Relaxed structures from a DFT study of these cases:
- an O vacancy with added H near the interface of amorphous HfO2 on amorphous SiO2
- an O vacancy near the interface of amorphous HfO2 on amorphous SiO2

They can include metastable forms and reference structures, such as a clean host or a free molecule. Learned potentials proposed many of the starting structures, and made any amorphous part.

A periodic cell (HHf40O149Si35, charge +1), relaxed in HSE06:
225
Lattice="11 0 0 0 11 0 0 0 24.3671" pbc="T T T"
O 7.075 3.679 0.138
Hf 7.996 7.369 0.141
Si 8.032 2.364 0.185
Hf 3.302 10.809 0.17
O 0.73 8.806 0.52
O 1.194 3.284 0.562
Hf 4.29 7.649 0.838
O 7.061 1.239 0.895
O 9.342 2.788 1.075
Hf 10.587 4.647 1.121
O 6.204 8.082 1.171
O 1.66 0.299 1.259
O 8.977 8.7 1.398
Hf 10.842 10.455 1.434
O 8.722 5.837 1.472
Hf 7.27 10.098 1.471
O 4.001 0.925 1.822
O 3.457 9.313 1.82
O 9.008 0.129 2.037
Hf 2.246 2.126 2.061
O 0.663 5.86 2.273
O 3.461 6.732 2.444
O 4.165 3.401 2.515
Hf 5.657 1.971 2.682
O 0.164 1.354 2.913
O 5.843 10.82 2.906
O 7.39 3.008 2.96
O 0.201 9.1 2.983
Hf 9.249 1.883 3.119
O 9.828 4.128 3.206
Hf 7.918 4.963 3.193
Hf 1.639 7.612 3.225
O 7.534 9.153 3.313
O 1.507 3.439 3.409
Hf 9.325 8.288 3.41
Hf 3.738 10.465 3.459
O 6.006 5.517 3.614
Hf 4.037 5.119 3.662
O 2.565 1.019 3.893
Hf 0.404 4.968 4.32
O 8.352 6.667 4.316
O 8.19 0.61 4.392
O 10.929 7.085 4.4
O 2.774 8.767 4.428
O 5.371 1.7 4.612
O 2.213 5.973 4.572
Hf 6.679 10.129 4.848
Hf 1.147 1.966 4.994
O 10.025 2.336 5.168
O 4.688 10.182 5.186
O 3.922 3.899 5.311
O 9.312 9.077 5.317
O 7.662 4.423 5.421
O 4.509 6.305 5.546
O 6.17 8.193 5.456
O 0.308 0.167 5.697
Hf 6.58 6.245 5.667
O 1.31 3.87 5.815
O 10.205 5.278 6.017
Hf 9.225 0.332 6.094
Hf 4.143 8.379 6.111
Hf 9.869 7.289 6.211
Hf 4.49 2.211 6.332
O 2.468 1.638 6.609
Hf 9.09 3.621 6.558
Hf 2.791 5.144 6.574
O 7.332 10.646 6.701
O 8.091 6.762 7.051
O 0.497 8.034 7.13
O 8.417 1.83 7.166
Hf 0.855 10.076 7.234
O 2.803 9.695 7.336
O 4.92 0.566 7.53
O 3.214 7.004 7.457
O 5.961 2.878 7.591
O 9.852 10.321 7.787
O 3.47 3.679 7.931
O 5.107 8.755 7.873
O 1.299 5.501 8.02
O 0.082 3.028 8.05
O 5.872 5.753 8.075
Hf 6.803 0.969 8.233
Hf 1.892 2.229 8.499
O 8.867 4.237 8.488
O 0.959 0.437 8.707
Hf 1.712 7.406 8.779
Hf 7.839 6.021 8.946
Hf 4.056 10.328 8.929
Hf 5.169 3.989 9.235
Hf 10.884 4.619 9.242
O 9.844 6.489 9.249
Hf 4.941 7.353 9.285
O 3.384 1.269 9.525
O 0.47 8.921 9.608
O 6.13 10.436 9.581
O 8.492 1.104 9.653
O 3.228 8.473 9.654
O 6.97 7.601 9.756
Hf 10.161 10.804 9.759
O 3.857 5.768 9.936
O 6.031 2.192 10.049
O 6.931 4.609 10.178
O 1.454 3.529 10.325
O 1.122 6.249 10.474
Hf 8.046 2.898 10.558
O 9.12 9.266 10.67
O 9.908 3.689 10.913
Hf 10.448 7.649 10.887
O 4.043 3.614 11.011
Hf 7.095 9.324 10.955
O 10.915 0.915 11.17
O 5.173 8.309 11.258
O 3.922 10.563 11.264
Hf 4.253 1.648 11.403
Hf 2.653 5.06 11.415
O 8.936 6.643 11.813
Hf 0.344 2.63 11.926
Si 4.206 9.257 12.161
O 7.35 10.831 12.159
O 7.936 2.384 12.416
O 2.502 1.892 12.497
O 0.384 7.702 12.609
O 5.502 1.554 12.91
O 2.954 8.595 12.947
Si 7.059 1.156 13.013
O 1.005 4.349 13.031
O 3.481 5.861 13.03
O 7.235 8.139 12.999
Si 8.373 6.974 13.26
O 5.189 9.677 13.414
O 1.677 10.676 13.664
Si 1.844 1.249 13.857
O 0.409 1.944 13.851
O 7.739 5.694 14.008
Si 6.139 8.611 14.147
Si 0.036 7.47 14.152
Si 2.2 9.278 14.209
O 9.432 7.685 14.269
Si 4.284 6.008 14.403
O 7.516 0.871 14.537
Si 0.309 4.478 14.524
O 5.329 7.264 14.476
O 9.708 4.059 14.579
O 5.046 4.59 14.642
O 0.399 6.059 14.809
O 0.968 8.534 14.933
O 2.821 1.409 15.155
Si 8.382 4.779 15.186
O 6.979 9.346 15.324
O 3.246 9.491 15.457
Si 7.538 10.834 15.738
O 1.012 3.798 15.835
O 7.207 3.826 15.816
O 3.393 6.21 15.773
Si 5.596 3.91 15.996
O 4.939 2.448 16.273
O 8.869 5.751 16.375
O 8.989 10.873 16.449
Si 3.538 1.756 16.532
O 0.102 1.459 16.79
O 6.523 0.38 16.87
Si 2.792 9.993 16.909
H 1.55 10.741 16.93
Si 0.887 2.843 17.128
Si 4.103 6.104 17.23
O 4 0.205 17.314
O 4.998 4.743 17.267
O 5.201 7.265 17.381
Si 9.817 0.774 17.508
O 2.452 2.443 17.503
Si 8.805 6.045 17.945
O 2.898 8.911 18.036
Si 5.601 10.835 18.021
O 8.978 2.006 18.178
O 7.66 7.146 18.226
O 0.093 3.508 18.39
O 5.989 9.339 18.403
O 3.066 6.339 18.46
O 10.163 6.728 18.455
Si 6.208 7.73 18.535
O 8.645 4.609 18.689
O 10.329 10.796 18.693
Si 9.567 3.309 18.979
Si 2.654 7.764 19.151
O 5.675 0.661 19.374
O 1.154 7.786 19.629
Si 10.63 7.362 19.856
O 5.873 7.228 20.031
Si 9.707 10.312 20.112
O 8.14 10.743 20.116
O 9.804 8.709 20.22
O 3.563 8.265 20.387
Si 6.81 0.554 20.547
O 9.517 3.038 20.585
O 7.116 2.084 20.859
O 10.474 6.261 21.035
Si 4.741 7.475 21.166
O 10.53 0.034 21.293
Si 8.27 2.908 21.621
O 4.052 6.108 21.648
O 6.16 10.792 21.794
O 7.662 4.344 22.02
O 5.4 8.357 22.363
O 0.879 1.92 22.587
Si 10.618 6.611 22.625
O 0.96 7.57 22.595
Si 0.269 0.403 22.679
O 2.523 4.112 22.737
O 5.126 4.119 22.872
Si 3.828 5.09 22.901
O 1.573 10.338 22.868
O 8.555 2.11 23.017
Si 6.105 9.701 22.967
O 9.328 7.419 23.092
Si 6.619 4.599 23.245
Si 1.904 2.813 23.486
Si 1.504 8.763 23.505
O 10.758 5.364 23.658
O 6.681 6.127 23.667
O 7.491 9.383 23.735
O 3.106 8.714 23.798
O 10.374 0.138 23.959
O 3.053 1.804 24.021
O 3.787 5.985 24.227
O 5.237 10.324 24.189

A periodic cell (HHf40O149Si35, net moment 1 μB), relaxed in HSE06:
225
Lattice="11 0 0 0 11 0 0 0 24.3671" pbc="T T T"
O 7.052 3.702 0.08
Hf 8.06 7.378 0.139
Si 8.01 2.39 0.189
Hf 3.346 10.788 0.231
O 1.201 3.279 0.574
O 0.82 8.772 0.587
O 7.045 1.277 0.93
Hf 4.349 7.623 0.907
O 9.32 2.823 1.083
Hf 10.6 4.651 1.139
O 6.263 8.037 1.212
O 1.682 0.279 1.299
O 9.034 8.721 1.414
Hf 10.851 10.442 1.417
O 8.74 5.844 1.484
Hf 7.277 10.103 1.488
O 4.011 0.928 1.875
O 3.504 9.319 1.867
O 9.022 0.154 1.998
Hf 2.25 2.127 2.076
O 0.664 5.882 2.29
O 4.169 3.409 2.536
O 3.455 6.742 2.486
Hf 5.663 1.983 2.712
O 0.165 1.385 2.907
O 5.853 10.831 2.939
O 7.388 3.036 2.976
O 0.206 9.143 3.013
Hf 9.249 1.899 3.108
O 9.827 4.143 3.222
Hf 7.917 4.987 3.211
Hf 1.635 7.642 3.235
O 7.546 9.164 3.313
O 1.51 3.464 3.414
Hf 9.339 8.31 3.427
Hf 3.737 10.486 3.5
O 5.996 5.534 3.627
Hf 4.027 5.122 3.682
O 2.555 1.037 3.922
Hf 0.399 4.997 4.328
O 8.351 6.691 4.328
O 8.191 0.617 4.376
O 10.925 7.115 4.411
O 2.766 8.789 4.452
O 5.36 1.724 4.641
O 2.204 5.999 4.591
Hf 6.682 10.132 4.857
Hf 1.131 1.99 5.002
O 10.009 2.344 5.168
O 4.692 10.201 5.216
O 3.901 3.92 5.33
O 9.288 9.102 5.331
O 7.656 4.45 5.426
O 6.156 8.207 5.457
O 4.499 6.32 5.572
O 0.292 0.188 5.71
Hf 6.567 6.26 5.681
O 1.292 3.894 5.819
O 10.19 5.311 6.017
Hf 9.209 0.367 6.095
Hf 4.13 8.401 6.134
Hf 9.843 7.311 6.23
Hf 4.464 2.236 6.355
O 2.441 1.669 6.622
Hf 9.088 3.643 6.567
Hf 2.769 5.177 6.587
O 7.31 10.683 6.703
O 8.058 6.801 7.064
O 0.47 8.069 7.136
O 8.39 1.86 7.166
O 2.779 9.736 7.346
Hf 0.83 10.108 7.259
O 4.896 0.592 7.542
O 3.177 7.038 7.461
O 5.928 2.91 7.611
O 9.814 10.355 7.788
O 3.439 3.714 7.944
O 5.083 8.779 7.893
O 0.026 3.069 8.014
O 1.263 5.536 8.01
O 5.842 5.785 8.102
Hf 6.777 1.006 8.241
Hf 1.845 2.273 8.505
O 8.828 4.299 8.459
O 0.907 0.486 8.719
Hf 1.678 7.436 8.789
Hf 4.034 10.364 8.948
Hf 7.798 6.053 8.966
Hf 10.835 4.66 9.219
O 9.811 6.535 9.228
Hf 5.123 4.028 9.262
Hf 4.904 7.388 9.322
O 3.341 1.306 9.516
O 0.429 8.962 9.601
O 6.104 10.473 9.592
O 8.433 1.138 9.667
O 3.187 8.511 9.654
O 6.933 7.632 9.793
Hf 10.107 10.831 9.761
O 3.819 5.803 9.948
O 5.973 2.228 10.069
O 6.899 4.632 10.198
O 1.398 3.572 10.277
O 1.08 6.284 10.469
Hf 7.965 2.904 10.625
O 9.07 9.297 10.675
O 9.832 3.732 10.881
Hf 10.402 7.683 10.882
O 3.986 3.661 11.04
Hf 7.05 9.369 10.99
O 10.822 0.957 11.166
O 5.112 8.348 11.272
O 3.906 10.604 11.256
Hf 4.172 1.685 11.417
Hf 2.603 5.109 11.465
O 8.918 6.631 11.808
Hf 0.279 2.683 11.874
Si 4.156 9.308 12.186
O 7.323 10.866 12.214
O 2.365 1.889 12.393
O 7.849 2.408 12.48
O 0.344 7.746 12.583
O 5.422 1.563 12.913
O 7.221 8.159 12.949
O 2.853 8.733 12.936
O 1.039 4.395 12.961
O 3.463 5.948 13.046
Si 6.977 1.17 13.088
Si 8.35 6.991 13.251
O 5.181 9.706 13.411
O 1.459 10.767 13.662
Si 1.726 1.331 13.813
O 0.306 2.078 13.802
O 7.689 5.764 14.057
Si 0.013 7.491 14.131
Si 6.161 8.654 14.13
Si 2.07 9.4 14.213
O 9.409 7.69 14.256
O 9.663 4.123 14.353
Si 0.272 4.486 14.447
Si 4.305 6.064 14.41
O 5.353 7.315 14.469
O 7.369 0.905 14.633
O 5.055 4.638 14.595
O 0.408 6.068 14.731
O 0.894 8.569 14.922
O 2.745 1.658 14.995
Si 8.392 4.77 15.136
O 7.078 9.347 15.26
O 3.125 9.69 15.359
O 7.221 3.81 15.737
O 0.825 3.825 15.817
O 3.491 6.295 15.815
Si 7.552 10.827 15.802
Si 5.604 3.893 15.925
O 4.945 2.441 16.13
Si 3.489 1.816 16.415
O 9.025 5.579 16.382
O 9.076 10.906 16.361
H 5.044 9.265 16.579
O 0.259 1.388 16.819
Si 3.702 9.813 16.852
O 6.601 0.163 17.051
Si 0.936 2.856 17.101
O 3.639 0.405 17.169
O 5.075 4.741 17.219
Si 4.205 6.112 17.267
O 2.529 2.714 17.362
Si 9.955 0.673 17.483
O 5.311 7.249 17.59
O 2.798 8.934 17.856
Si 8.981 5.818 17.968
O 9.132 1.861 18.244
O 7.745 6.734 18.337
Si 5.856 10.389 18.262
O 0.212 3.42 18.447
O 3.106 6.345 18.436
O 10.302 6.587 18.471
O 10.39 10.632 18.643
O 8.791 4.413 18.728
Si 6.427 7.501 18.728
O 6.725 9.082 18.703
Si 9.72 3.147 19.048
Si 2.728 7.828 19.028
O 5.884 0.402 19.511
O 1.27 7.777 19.653
Si 10.757 7.294 19.847
Si 9.872 10.226 20.125
O 5.96 6.997 20.195
O 3.743 8.323 20.202
O 9.891 8.617 20.216
O 8.374 10.763 20.374
Si 6.989 0.536 20.662
O 9.676 2.925 20.665
O 7.221 2.111 20.825
O 10.597 6.222 21.061
Si 4.764 7.508 21.16
O 10.842 10.912 21.229
Si 8.373 2.883 21.636
O 3.917 6.277 21.759
O 7.811 4.346 22.012
O 6.334 10.948 22.005
O 5.426 8.476 22.295
O 0.993 1.889 22.599
Si 10.691 6.609 22.638
O 1.035 7.568 22.638
Si 0.421 0.356 22.661
O 5.207 4.23 22.695
O 2.597 4.121 22.801
Si 3.881 5.137 22.919
O 8.573 2.084 23.049
Si 6.158 9.735 23.015
O 1.732 10.317 22.964
O 9.413 7.435 23.105
Si 6.697 4.642 23.161
Si 1.967 2.814 23.523
O 6.779 6.169 23.586
Si 1.598 8.725 23.57
O 10.806 5.37 23.688
O 7.53 9.359 23.787
O 10.468 0.075 23.901
O 3.195 8.649 23.863
O 3.099 1.818 24.116
O 3.937 5.92 24.32
O 5.295 10.291 24.285

A periodic cell (HHf40O149Si35, charge -1), relaxed in HSE06:
225
Lattice="11 0 0 0 11 0 0 0 24.3671" pbc="T T T"
O 7.035 3.652 0.127
Si 7.982 2.332 0.201
Hf 7.994 7.342 0.154
Hf 3.323 10.779 0.211
O 1.175 3.269 0.589
O 0.798 8.772 0.611
O 7.012 1.227 0.941
Hf 4.293 7.601 0.88
O 9.299 2.76 1.082
Hf 10.548 4.615 1.152
O 6.202 8.037 1.182
O 1.66 0.285 1.287
O 8.976 8.682 1.407
O 8.691 5.822 1.517
Hf 7.248 10.074 1.482
Hf 10.837 10.452 1.46
O 3.506 9.315 1.834
O 3.997 0.906 1.864
O 8.979 0.111 2.021
Hf 2.246 2.114 2.082
O 0.632 5.835 2.284
O 4.133 3.384 2.541
O 3.426 6.712 2.468
Hf 5.636 1.954 2.724
O 0.112 1.294 2.925
O 5.831 10.799 2.942
O 7.361 3.001 2.999
O 0.167 9.108 3.017
Hf 9.208 1.856 3.139
O 9.797 4.096 3.222
Hf 1.595 7.6 3.233
Hf 7.889 4.959 3.271
O 7.495 9.109 3.305
O 1.452 3.4 3.42
Hf 9.296 8.273 3.418
Hf 3.725 10.452 3.494
Hf 4.01 5.105 3.701
O 5.976 5.497 3.66
O 2.524 0.994 3.913
Hf 0.369 4.947 4.333
O 8.157 0.574 4.395
O 8.344 6.662 4.36
O 10.9 7.074 4.393
O 2.754 8.752 4.42
O 5.31 1.687 4.637
O 2.172 5.954 4.576
Hf 6.662 10.071 4.872
Hf 1.101 1.925 5.019
O 9.986 2.306 5.181
O 4.671 10.162 5.217
O 3.869 3.877 5.325
O 9.246 9.079 5.314
O 7.657 4.429 5.471
O 6.127 8.151 5.484
O 4.462 6.277 5.577
O 0.262 0.142 5.769
O 1.264 3.848 5.818
Hf 6.528 6.207 5.777
O 10.177 5.278 6.027
Hf 9.175 0.316 6.122
Hf 4.094 8.369 6.147
Hf 9.822 7.283 6.207
Hf 4.43 2.191 6.367
O 2.407 1.63 6.632
Hf 9.101 3.596 6.625
Hf 2.733 5.13 6.591
O 7.272 10.636 6.716
O 8.068 6.808 7.087
O 0.434 8.023 7.128
O 8.35 1.825 7.165
Hf 0.782 10.06 7.344
O 3.09 7.017 7.397
O 2.739 9.708 7.369
O 4.865 0.551 7.565
O 5.903 2.877 7.587
O 9.75 10.309 7.821
O 3.42 3.666 7.932
O 5.054 8.729 7.905
O 10.984 3.061 8.008
O 1.255 5.477 8.043
O 5.867 5.793 8.03
Hf 6.737 0.956 8.276
Hf 1.807 2.231 8.525
O 8.794 4.264 8.521
O 0.821 0.492 8.752
Hf 1.658 7.392 8.786
Hf 7.807 6.093 8.986
Hf 4.022 10.31 8.991
Hf 5.115 4.003 9.233
Hf 10.819 4.632 9.267
O 9.81 6.502 9.287
Hf 4.919 7.365 9.367
O 3.301 1.242 9.526
O 8.436 1.166 9.644
O 3.172 8.444 9.647
O 0.426 8.939 9.555
O 6.053 10.455 9.67
O 6.946 7.637 9.846
Hf 10.009 10.823 9.804
O 3.829 5.747 9.884
O 5.981 2.223 10.028
O 6.854 4.671 10.179
O 1.385 3.497 10.277
O 1.084 6.253 10.498
Hf 7.974 2.968 10.552
O 9.047 9.249 10.711
O 9.868 3.68 10.902
Hf 10.439 7.702 10.936
O 3.987 3.596 10.985
O 10.822 0.871 11.22
Hf 7.015 9.349 11.212
O 5.07 8.274 11.268
O 3.842 10.539 11.295
Hf 4.185 1.628 11.409
Hf 2.598 5.036 11.421
Hf 0.286 2.595 11.925
O 9.091 6.593 11.941
O 7.553 0.014 12.108
Si 4.236 9.283 12.244
O 2.41 1.88 12.437
O 7.825 2.574 12.42
O 0.457 7.97 12.583
O 5.486 1.522 12.853
O 1.057 4.336 12.944
Si 7.078 1.254 13.017
O 3.46 5.868 12.951
O 7.346 8.171 12.969
O 3.081 8.74 13.216
O 5.492 9.745 13.183
Si 8.474 7.064 13.343
O 0.351 1.993 13.843
Si 1.84 1.404 13.919
O 1.788 10.82 13.96
O 5.46 7.222 14.083
Si 0.171 7.615 14.126
O 7.787 5.877 14.192
O 9.702 4.163 14.3
Si 4.378 6.069 14.262
O 9.574 7.758 14.314
Si 6.219 8.717 14.313
Si 0.3 4.562 14.413
Si 2.342 9.428 14.5
O 7.529 1.085 14.556
O 5.049 4.609 14.567
O 0.539 6.134 14.605
O 7.584 9.491 14.949
O 1.086 8.583 15.034
O 2.809 1.966 15.06
Si 8.461 4.783 15.161
O 3.535 6.417 15.639
H 5.496 8.961 15.563
Si 7.793 10.919 15.636
O 3.395 9.67 15.678
O 0.782 3.937 15.825
O 7.242 3.883 15.77
Si 5.625 3.988 15.944
O 9.273 0.096 16.288
O 4.978 2.555 16.318
O 9.198 5.454 16.434
Si 3.459 2.056 16.535
O 6.743 0.135 16.845
O 0.388 1.544 16.947
Si 4.145 6.275 17.128
Si 0.94 3.067 17.168
O 5.086 4.949 17.16
Si 3.724 10.086 17.208
O 3.359 0.663 17.318
O 2.541 3.059 17.426
Si 10.058 0.792 17.499
O 5.165 7.467 17.532
Si 8.921 5.822 17.965
Si 5.91 10.37 17.983
O 7.583 6.672 18.061
O 2.706 9.188 18.097
O 9.169 1.945 18.241
O 2.993 6.489 18.257
O 0.156 3.609 18.499
O 10.16 6.678 18.516
Si 6.378 7.546 18.595
O 6.765 9.101 18.562
O 10.433 10.703 18.644
O 8.704 4.48 18.834
Si 2.664 7.89 19.048
Si 9.679 3.23 19.09
O 5.878 0.363 19.278
O 1.222 7.735 19.696
Si 10.693 7.324 19.884
O 5.974 7.038 20.085
Si 9.857 10.278 20.098
O 3.705 8.251 20.245
O 9.875 8.674 20.243
O 8.347 10.793 20.259
Si 6.911 0.474 20.501
O 9.59 2.911 20.69
O 7.117 2.04 20.8
O 10.517 6.234 21.079
Si 4.785 7.433 21.119
O 10.768 10.957 21.253
Si 8.263 2.811 21.626
O 3.993 6.143 21.674
O 6.253 10.776 21.795
O 7.698 4.269 22.019
O 5.421 8.348 22.312
O 0.935 1.883 22.627
Si 0.358 0.354 22.69
Si 10.628 6.593 22.661
O 0.973 7.55 22.667
O 2.534 4.101 22.776
O 5.141 4.125 22.797
Si 3.84 5.086 22.899
Si 6.123 9.68 22.941
O 8.481 2.015 23.041
O 1.668 10.306 22.961
O 9.346 7.414 23.122
Si 6.635 4.57 23.21
Si 1.924 2.803 23.533
O 6.723 6.098 23.624
Si 1.547 8.72 23.579
O 10.739 5.344 23.697
O 3.148 8.643 23.843
O 7.48 9.344 23.763
O 10.419 0.063 23.936
O 3.071 1.816 24.108
O 5.241 10.321 24.153
O 3.846 5.927 24.264
